First-principles data

Formula, Space group, System, Functional, Unrelaxed formation energy E_f [eV], Δμ_tot [μB]
C14H13N5OZn, "P-1, triclinic", "neutral vacancy on the N sublattice (V_N), site 2i at 0.09 0.87 0.09, N-rich", r²SCAN+rVV10, 0.85, 0.9